Relaxed structures from a DFT study of CF3C(O)2CC(CF3)O adsorbed on Rh(100)

They can include metastable forms and reference structures, such as a clean host or a free molecule. Learned potentials proposed many of the starting structures, and made any amorphous part.

A slab (C5F6O3Rh125), relaxed in rev-vdW-DF2 with the first 75 atoms held:
139
Lattice="13.4753 0 0 0 13.4753 0 0 0 25" pbc="T T F"
Rh 0 0 6
Rh 2.695 0 6
Rh 5.39 0 6
Rh 8.085 0 6
Rh 10.78 0 6
Rh 0 2.695 6
Rh 2.695 2.695 6
Rh 5.39 2.695 6
Rh 8.085 2.695 6
Rh 10.78 2.695 6
Rh 0 5.39 6
Rh 2.695 5.39 6
Rh 5.39 5.39 6
Rh 8.085 5.39 6
Rh 10.78 5.39 6
Rh 0 8.085 6
Rh 2.695 8.085 6
Rh 5.39 8.085 6
Rh 8.085 8.085 6
Rh 10.78 8.085 6
Rh 0 10.78 6
Rh 2.695 10.78 6
Rh 5.39 10.78 6
Rh 8.085 10.78 6
Rh 10.78 10.78 6
Rh 1.348 1.348 7.906
Rh 4.043 1.348 7.906
Rh 6.738 1.348 7.906
Rh 9.433 1.348 7.906
Rh 12.128 1.348 7.906
Rh 1.348 4.043 7.906
Rh 4.043 4.043 7.906
Rh 6.738 4.043 7.906
Rh 9.433 4.043 7.906
Rh 12.128 4.043 7.906
Rh 1.348 6.738 7.906
Rh 4.043 6.738 7.906
Rh 6.738 6.738 7.906
Rh 9.433 6.738 7.906
Rh 12.128 6.738 7.906
Rh 1.348 9.433 7.906
Rh 4.043 9.433 7.906
Rh 6.738 9.433 7.906
Rh 9.433 9.433 7.906
Rh 12.128 9.433 7.906
Rh 1.348 12.128 7.906
Rh 4.043 12.128 7.906
Rh 6.738 12.128 7.906
Rh 9.433 12.128 7.906
Rh 12.128 12.128 7.906
Rh 0 0 9.811
Rh 2.695 0 9.811
Rh 5.39 0 9.811
Rh 8.085 0 9.811
Rh 10.78 0 9.811
Rh 0 2.695 9.811
Rh 2.695 2.695 9.811
Rh 5.39 2.695 9.811
Rh 8.085 2.695 9.811
Rh 10.78 2.695 9.811
Rh 0 5.39 9.811
Rh 2.695 5.39 9.811
Rh 5.39 5.39 9.811
Rh 8.085 5.39 9.811
Rh 10.78 5.39 9.811
Rh 0 8.085 9.811
Rh 2.695 8.085 9.811
Rh 5.39 8.085 9.811
Rh 8.085 8.085 9.811
Rh 10.78 8.085 9.811
Rh 0 10.78 9.811
Rh 2.695 10.78 9.811
Rh 5.39 10.78 9.811
Rh 8.085 10.78 9.811
Rh 10.78 10.78 9.811
Rh 4.037 1.347 11.723
Rh 6.727 1.345 11.716
Rh 9.426 1.323 11.712
Rh 1.328 1.364 11.748
Rh 12.137 1.351 11.741
Rh 1.361 4.047 11.725
Rh 4.052 4.043 11.723
Rh 6.745 4.042 11.723
Rh 12.136 4.042 11.728
Rh 1.353 6.74 11.715
Rh 4.052 6.744 11.717
Rh 6.751 6.735 11.728
Rh 12.126 6.719 11.744
Rh 1.354 9.445 11.716
Rh 4.044 9.437 11.728
Rh 6.737 9.429 11.727
Rh 9.429 9.419 11.72
Rh 12.127 9.428 11.719
Rh 4.033 12.129 11.728
Rh 6.731 12.121 11.722
Rh 9.437 12.126 11.729
Rh 12.128 12.119 11.732
Rh 9.455 4.028 11.756
Rh 9.456 6.706 11.761
Rh 1.324 12.155 11.755
Rh 2.717 2.698 13.545
Rh 8.062 2.684 13.547
Rh 2.732 5.41 13.533
Rh 0.009 8.108 13.541
Rh 10.772 10.746 13.542
Rh 8.045 13.467 13.542
Rh 0.04 0.007 13.632
Rh 2.7 0.007 13.558
Rh 5.38 0.003 13.552
Rh 10.693 2.644 13.626
Rh 5.395 2.694 13.555
Rh 5.402 5.388 13.553
Rh 8.079 5.384 13.563
Rh 0.057 5.51 13.578
Rh 2.698 8.095 13.55
Rh 5.392 8.082 13.553
Rh 8.088 8.082 13.555
Rh 10.778 8.09 13.561
Rh 0.001 10.766 13.551
Rh 2.692 10.783 13.555
Rh 5.388 10.781 13.554
Rh 8.083 10.772 13.553
Rh 10.68 13.42 13.59
Rh 10.792 5.369 13.67
Rh 0.065 2.672 13.757
C 12.052 2.621 15.129
O 0.133 4.241 15.142
O 11.985 0.203 15.193
C 11.443 1.394 15.516
O 11.384 4.941 15.571
C 12.294 3.982 15.802
F 9.593 0.215 16.475
C 10.424 1.271 16.658
F 9.664 2.379 16.763
C 12.661 3.972 17.319
F 0.004 2.929 17.597
F 13.303 5.109 17.646
F 11.062 1.073 17.831
F 11.569 3.87 18.098

A slab (C5F6O3Rh125), relaxed in rev-vdW-DF2 with the first 75 atoms held:
139
Lattice="13.4753 0 0 0 13.4753 0 0 0 25" pbc="T T F"
Rh 0 0 6
Rh 2.695 0 6
Rh 5.39 0 6
Rh 8.085 0 6
Rh 10.78 0 6
Rh 0 2.695 6
Rh 2.695 2.695 6
Rh 5.39 2.695 6
Rh 8.085 2.695 6
Rh 10.78 2.695 6
Rh 0 5.39 6
Rh 2.695 5.39 6
Rh 5.39 5.39 6
Rh 8.085 5.39 6
Rh 10.78 5.39 6
Rh 0 8.085 6
Rh 2.695 8.085 6
Rh 5.39 8.085 6
Rh 8.085 8.085 6
Rh 10.78 8.085 6
Rh 0 10.78 6
Rh 2.695 10.78 6
Rh 5.39 10.78 6
Rh 8.085 10.78 6
Rh 10.78 10.78 6
Rh 1.348 1.348 7.906
Rh 4.043 1.348 7.906
Rh 6.738 1.348 7.906
Rh 9.433 1.348 7.906
Rh 12.128 1.348 7.906
Rh 1.348 4.043 7.906
Rh 4.043 4.043 7.906
Rh 6.738 4.043 7.906
Rh 9.433 4.043 7.906
Rh 12.128 4.043 7.906
Rh 1.348 6.738 7.906
Rh 4.043 6.738 7.906
Rh 6.738 6.738 7.906
Rh 9.433 6.738 7.906
Rh 12.128 6.738 7.906
Rh 1.348 9.433 7.906
Rh 4.043 9.433 7.906
Rh 6.738 9.433 7.906
Rh 9.433 9.433 7.906
Rh 12.128 9.433 7.906
Rh 1.348 12.128 7.906
Rh 4.043 12.128 7.906
Rh 6.738 12.128 7.906
Rh 9.433 12.128 7.906
Rh 12.128 12.128 7.906
Rh 0 0 9.811
Rh 2.695 0 9.811
Rh 5.39 0 9.811
Rh 8.085 0 9.811
Rh 10.78 0 9.811
Rh 0 2.695 9.811
Rh 2.695 2.695 9.811
Rh 5.39 2.695 9.811
Rh 8.085 2.695 9.811
Rh 10.78 2.695 9.811
Rh 0 5.39 9.811
Rh 2.695 5.39 9.811
Rh 5.39 5.39 9.811
Rh 8.085 5.39 9.811
Rh 10.78 5.39 9.811
Rh 0 8.085 9.811
Rh 2.695 8.085 9.811
Rh 5.39 8.085 9.811
Rh 8.085 8.085 9.811
Rh 10.78 8.085 9.811
Rh 0 10.78 9.811
Rh 2.695 10.78 9.811
Rh 5.39 10.78 9.811
Rh 8.085 10.78 9.811
Rh 10.78 10.78 9.811
Rh 4.042 1.345 11.727
Rh 9.428 1.344 11.724
Rh 1.332 1.355 11.716
Rh 6.721 1.35 11.736
Rh 1.343 4.045 11.726
Rh 4.037 4.047 11.719
Rh 9.436 4.044 11.717
Rh 12.128 4.035 11.728
Rh 6.735 4.054 11.721
Rh 1.35 6.737 11.728
Rh 4.043 6.746 11.725
Rh 6.741 6.743 11.721
Rh 9.434 6.733 11.72
Rh 12.133 6.734 11.723
Rh 1.357 9.429 11.716
Rh 9.448 9.431 11.712
Rh 12.123 9.44 11.732
Rh 4.069 9.458 11.746
Rh 6.758 9.451 11.738
Rh 1.351 12.126 11.72
Rh 6.733 12.128 11.727
Rh 12.132 12.123 11.729
Rh 12.104 1.322 11.756
Rh 4.056 12.146 11.758
Rh 9.419 12.143 11.751
Rh 2.657 0.012 13.54
Rh 5.366 2.74 13.537
Rh 8.096 2.739 13.533
Rh 5.391 5.402 13.55
Rh 8.094 8.07 13.55
Rh 10.787 8.057 13.543
Rh 0.026 10.773 13.544
Rh 0.006 0 13.553
Rh 10.779 0.024 13.631
Rh 2.679 2.701 13.552
Rh 10.778 2.7 13.555
Rh 13.472 2.693 13.556
Rh 2.697 5.393 13.552
Rh 8.086 5.398 13.554
Rh 10.778 5.384 13.551
Rh 13.474 5.389 13.554
Rh 0.007 8.086 13.552
Rh 2.699 8.09 13.552
Rh 5.397 8.077 13.55
Rh 5.415 10.703 13.636
Rh 10.823 10.695 13.594
Rh 2.687 10.772 13.552
Rh 5.256 0.07 13.691
Rh 8.135 0.097 13.684
Rh 8.111 10.7 13.674
C 8.021 12.136 15.102
O 6.705 0.511 15.15
O 10.442 11.956 15.201
O 5.553 12.032 15.252
C 9.213 11.465 15.506
C 6.721 12.641 15.716
F 10.313 9.594 16.51
C 9.281 10.46 16.662
F 8.146 9.734 16.757
C 6.625 12.804 17.254
F 5.555 0.082 17.572
F 7.731 13.422 17.725
F 9.472 11.1 17.837
F 6.501 11.614 17.87

A slab (C5F6O3Rh125), relaxed in rev-vdW-DF2 with the first 75 atoms held:
139
Lattice="13.4753 0 0 0 13.4753 0 0 0 25" pbc="T T F"
Rh 0 0 6
Rh 2.695 0 6
Rh 5.39 0 6
Rh 8.085 0 6
Rh 10.78 0 6
Rh 0 2.695 6
Rh 2.695 2.695 6
Rh 5.39 2.695 6
Rh 8.085 2.695 6
Rh 10.78 2.695 6
Rh 0 5.39 6
Rh 2.695 5.39 6
Rh 5.39 5.39 6
Rh 8.085 5.39 6
Rh 10.78 5.39 6
Rh 0 8.085 6
Rh 2.695 8.085 6
Rh 5.39 8.085 6
Rh 8.085 8.085 6
Rh 10.78 8.085 6
Rh 0 10.78 6
Rh 2.695 10.78 6
Rh 5.39 10.78 6
Rh 8.085 10.78 6
Rh 10.78 10.78 6
Rh 1.348 1.348 7.906
Rh 4.043 1.348 7.906
Rh 6.738 1.348 7.906
Rh 9.433 1.348 7.906
Rh 12.128 1.348 7.906
Rh 1.348 4.043 7.906
Rh 4.043 4.043 7.906
Rh 6.738 4.043 7.906
Rh 9.433 4.043 7.906
Rh 12.128 4.043 7.906
Rh 1.348 6.738 7.906
Rh 4.043 6.738 7.906
Rh 6.738 6.738 7.906
Rh 9.433 6.738 7.906
Rh 12.128 6.738 7.906
Rh 1.348 9.433 7.906
Rh 4.043 9.433 7.906
Rh 6.738 9.433 7.906
Rh 9.433 9.433 7.906
Rh 12.128 9.433 7.906
Rh 1.348 12.128 7.906
Rh 4.043 12.128 7.906
Rh 6.738 12.128 7.906
Rh 9.433 12.128 7.906
Rh 12.128 12.128 7.906
Rh 0 0 9.811
Rh 2.695 0 9.811
Rh 5.39 0 9.811
Rh 8.085 0 9.811
Rh 10.78 0 9.811
Rh 0 2.695 9.811
Rh 2.695 2.695 9.811
Rh 5.39 2.695 9.811
Rh 8.085 2.695 9.811
Rh 10.78 2.695 9.811
Rh 0 5.39 9.811
Rh 2.695 5.39 9.811
Rh 5.39 5.39 9.811
Rh 8.085 5.39 9.811
Rh 10.78 5.39 9.811
Rh 0 8.085 9.811
Rh 2.695 8.085 9.811
Rh 5.39 8.085 9.811
Rh 8.085 8.085 9.811
Rh 10.78 8.085 9.811
Rh 0 10.78 9.811
Rh 2.695 10.78 9.811
Rh 5.39 10.78 9.811
Rh 8.085 10.78 9.811
Rh 10.78 10.78 9.811
Rh 4.032 1.34 11.715
Rh 12.12 1.344 11.719
Rh 1.354 1.356 11.736
Rh 1.337 4.042 11.727
Rh 4.041 4.045 11.726
Rh 6.741 4.045 11.721
Rh 12.117 4.043 11.722
Rh 4.044 6.737 11.727
Rh 6.749 6.744 11.722
Rh 9.435 6.735 11.734
Rh 12.136 6.741 11.721
Rh 1.348 9.425 11.729
Rh 4.042 9.433 11.723
Rh 6.735 9.438 11.724
Rh 9.437 9.436 11.722
Rh 12.132 9.434 11.727
Rh 1.343 12.125 11.724
Rh 4.042 12.12 11.722
Rh 6.734 12.133 11.727
Rh 9.432 12.134 11.726
Rh 12.127 12.126 11.727
Rh 6.731 1.366 11.754
Rh 9.411 1.362 11.752
Rh 9.408 4.04 11.77
Rh 1.373 6.713 11.761
Rh 13.451 2.69 13.545
Rh 8.091 8.113 13.543
Rh 2.69 13.45 13.544
Rh 10.782 -0.001 13.555
Rh 13.47 0 13.554
Rh 2.66 2.634 13.585
Rh 10.795 2.687 13.56
Rh 2.718 5.43 13.629
Rh 5.394 5.412 13.623
Rh 8.102 5.449 13.583
Rh 10.805 5.4 13.555
Rh 13.467 5.387 13.554
Rh 0.001 8.082 13.557
Rh 2.704 8.091 13.556
Rh 5.391 8.086 13.552
Rh 10.79 8.089 13.554
Rh 0.002 10.779 13.555
Rh 2.697 10.774 13.554
Rh 5.391 10.775 13.557
Rh 8.084 10.786 13.553
Rh 10.778 10.781 13.553
Rh 5.382 13.464 13.551
Rh 8.082 13.462 13.557
Rh 5.354 2.655 13.662
Rh 8.079 2.663 13.665
O 3.091 3.939 15.167
C 5.532 4.099 15.16
C 4.31 3.42 15.493
O 7.578 5.322 15.453
O 7.676 3.018 15.576
C 6.934 4.148 15.87
F 3.02 1.61 16.384
C 4.13 2.367 16.603
F 5.176 1.521 16.678
C 6.892 4.322 17.435
F 3.959 2.962 17.801
F 5.922 5.21 17.768
F 8.067 4.796 17.887
F 6.652 3.17 18.082

A slab (C5F6O3Rh125), relaxed in rev-vdW-DF2 with the first 75 atoms held:
139
Lattice="13.4753 0 0 0 13.4753 0 0 0 25" pbc="T T F"
Rh 0 0 6
Rh 2.695 0 6
Rh 5.39 0 6
Rh 8.085 0 6
Rh 10.78 0 6
Rh 0 2.695 6
Rh 2.695 2.695 6
Rh 5.39 2.695 6
Rh 8.085 2.695 6
Rh 10.78 2.695 6
Rh 0 5.39 6
Rh 2.695 5.39 6
Rh 5.39 5.39 6
Rh 8.085 5.39 6
Rh 10.78 5.39 6
Rh 0 8.085 6
Rh 2.695 8.085 6
Rh 5.39 8.085 6
Rh 8.085 8.085 6
Rh 10.78 8.085 6
Rh 0 10.78 6
Rh 2.695 10.78 6
Rh 5.39 10.78 6
Rh 8.085 10.78 6
Rh 10.78 10.78 6
Rh 1.348 1.348 7.906
Rh 4.043 1.348 7.906
Rh 6.738 1.348 7.906
Rh 9.433 1.348 7.906
Rh 12.128 1.348 7.906
Rh 1.348 4.043 7.906
Rh 4.043 4.043 7.906
Rh 6.738 4.043 7.906
Rh 9.433 4.043 7.906
Rh 12.128 4.043 7.906
Rh 1.348 6.738 7.906
Rh 4.043 6.738 7.906
Rh 6.738 6.738 7.906
Rh 9.433 6.738 7.906
Rh 12.128 6.738 7.906
Rh 1.348 9.433 7.906
Rh 4.043 9.433 7.906
Rh 6.738 9.433 7.906
Rh 9.433 9.433 7.906
Rh 12.128 9.433 7.906
Rh 1.348 12.128 7.906
Rh 4.043 12.128 7.906
Rh 6.738 12.128 7.906
Rh 9.433 12.128 7.906
Rh 12.128 12.128 7.906
Rh 0 0 9.811
Rh 2.695 0 9.811
Rh 5.39 0 9.811
Rh 8.085 0 9.811
Rh 10.78 0 9.811
Rh 0 2.695 9.811
Rh 2.695 2.695 9.811
Rh 5.39 2.695 9.811
Rh 8.085 2.695 9.811
Rh 10.78 2.695 9.811
Rh 0 5.39 9.811
Rh 2.695 5.39 9.811
Rh 5.39 5.39 9.811
Rh 8.085 5.39 9.811
Rh 10.78 5.39 9.811
Rh 0 8.085 9.811
Rh 2.695 8.085 9.811
Rh 5.39 8.085 9.811
Rh 8.085 8.085 9.811
Rh 10.78 8.085 9.811
Rh 0 10.78 9.811
Rh 2.695 10.78 9.811
Rh 5.39 10.78 9.811
Rh 8.085 10.78 9.811
Rh 10.78 10.78 9.811
Rh 1.343 1.342 11.719
Rh 4.045 1.347 11.727
Rh 12.119 1.348 11.725
Rh 9.407 1.375 11.746
Rh 1.336 4.04 11.721
Rh 4.039 4.026 11.735
Rh 6.738 4.038 11.727
Rh 12.122 4.046 11.722
Rh 9.414 4.063 11.739
Rh 1.346 6.741 11.717
Rh 4.046 6.733 11.723
Rh 12.133 6.739 11.72
Rh 9.434 6.753 11.713
Rh 1.355 9.433 11.728
Rh 6.742 9.437 11.728
Rh 9.425 9.428 11.732
Rh 12.131 9.438 11.723
Rh 1.345 12.124 11.726
Rh 4.036 12.113 11.716
Rh 6.739 12.131 11.72
Rh 9.437 12.137 11.716
Rh 12.128 12.13 11.728
Rh 6.72 1.361 11.758
Rh 6.722 6.724 11.751
Rh 4.068 9.41 11.756
Rh 2.65 2.67 13.537
Rh 13.463 2.696 13.55
Rh 2.651 5.401 13.532
Rh 10.808 8.092 13.543
Rh 8.092 10.807 13.544
Rh 5.378 13.437 13.54
Rh 10.776 0.004 13.553
Rh 13.472 0.002 13.552
Rh 8.162 2.721 13.637
Rh 10.788 2.702 13.551
Rh 10.796 5.399 13.55
Rh 13.467 5.391 13.554
Rh 0.006 8.083 13.551
Rh 2.69 8.083 13.555
Rh 5.365 8.084 13.63
Rh 8.171 8.129 13.595
Rh 0.001 10.779 13.554
Rh 2.697 10.777 13.556
Rh 5.39 10.787 13.553
Rh 10.78 10.788 13.552
Rh 2.689 13.46 13.552
Rh 8.094 13.467 13.552
Rh 5.319 2.561 13.691
Rh 5.292 5.441 13.682
Rh 8.165 5.416 13.676
O 4.876 4.011 15.147
C 6.727 5.328 15.102
O 6.906 7.749 15.199
O 6.832 2.861 15.253
C 7.396 6.52 15.507
C 6.221 4.027 15.715
F 9.258 7.626 16.519
C 8.395 6.592 16.668
F 9.124 5.46 16.768
C 6.053 3.932 17.253
F 5.3 2.861 17.568
F 5.432 5.037 17.721
F 7.748 6.781 17.84
F 7.241 3.809 17.873
